First-principles data

* C30H26CuN4O4 [P-1]: r²SCAN+rVV10 total magnetic moment per atom 0.0 μB per atom
* La2BiN [P4/nmm, no. 129]: HSE06 theoretical band gap 0.0 eV
* Tl5Nb2S4Cl9 [Immm]: r²SCAN+rVV10 theoretical band gap 1.7 eV
* YNi4As2 [P42/mnm, no. 136]: r2SCAN (remark: metallic, and in good metals electrons carry most of the heat) κ_e (Wiedemann–Franz, 300 K) 18 W/(m K), Pugh's ductility index (B/G) 2.31, longitudinal wave velocity 5.59 km s⁻¹, transverse wave speed c_T 2.93 km s⁻¹, average sound speed v_avg 3.27 km s⁻¹, Debye temperature 406 K, minimum lattice thermal conductivity 1.1 W/(m K)